Simulation summary

Formula; System; Functional; Remark; Result
amorphous Al2O3 with a surface OH density of 7.2 nm⁻²; "C atom (in C16H41HfN4; bonded to 2 H, N and C; C-N 1.47 Å, C-C 1.53 Å) of reacted Hf(NEt2)4 (turned into C16H41HfN4 (with H from the slab, on O)), coverage 0.45 per nm²"; PBEsol ΔSCF on r2SCAN+rVV10 geometries; "its lab check passed, but had no case like this; one small patch, and a learned potential made the glass; the surface is metastable, as it has a lower form; other products may be lower"; C 1s binding energy (referenced to the vacuum level of the adsorbate-free surface, calibrated to one measured line) 290.08 eV
bare β-Si3N4(0001); "C atom (bonded to 3 H and C; 2.3 Å above the adsorbate-free surface's top heavy atom) of intact adsorbed SiH2(NEt2)2, coverage 0.67 per nm²"; PBEsol ΔSCF on r2SCAN+rVV10 geometries; "its lab check passed, but had no case like this; the surface is metastable, as it has a lower form; partly dissociated, with a bond stretched by over 18%; at best metastable, as a reacted form is lower"; C 1s binding energy (referenced to the vacuum level of the adsorbate-free surface, calibrated to one measured line) 289.94 eV
clean m-HfO2(-111); "C atom (in C3H7O; bonded to H, O and 2 C) of the adsorbed product of the step Ti(OiPr)4 → Ti(OiPr)3* + OiPr*, coverage 0.76 per nm²"; PBEsol ΔSCF on r2SCAN+rVV10 geometries; "its lab check passed, but had no case like this; the product may have lower forms"; C 1s binding energy (referenced to the vacuum level of the adsorbate-free surface, calibrated to one measured line) 291.25 eV
pristine molybdenum (110) substrate; "C atom (in C2H6FSi; bonded to 3 H and Si, and to Mo of the surface) of reacted SiMe3F (split into C2H6FSi (on Mo) and CH3 (on Mo)), coverage 0.89 per nm²"; PBEsol ΔSCF on r2SCAN+rVV10 geometries; "its lab check passed, but had no case like this; other products may be lower"; C 1s core-level binding energy relative to E_F (calibrated against one experimental peak) 284.03 eV
α-cristobalite SiO2(101) with 4.9 single silanols per nm²; "C atom (in C4H13N2OV; bonded to 3 H and N; one of 4 alike) of the adsorbed product of the step O-V(NMe2)3* + H2O → O-V(NMe2)2(OH)* + HNMe2 (earlier: V(NMe2)4 binds at O-H and loses NMe2 as HNMe2), coverage 0.61 per nm²"; PBEsol ΔSCF on r2SCAN+rVV10 geometries; "its lab check passed, but had no case like this; the product may have lower forms"; C 1s binding energy (referenced to the vacuum level of the adsorbate-free surface, calibrated to one measured line) 291.18 eV
bare β-Ga2O3(010); "C atom (bonded to 3 H and N; 2.6 Å above the adsorbate-free surface's top heavy atom; one of 5 alike) of intact adsorbed HfCp(NMe2)3, coverage 0.73 per nm²"; HSE06 ΔSCF on r2SCAN+rVV10 geometries; "its lab check passed, but had no case like this; the surface is metastable, as it has a lower form; partly dissociated, with a bond stretched by over 18%; a bond of the surface opens"; C 1s binding energy (referenced to the vacuum level of the adsorbate-free surface, calibrated to one measured line) 291.40 eV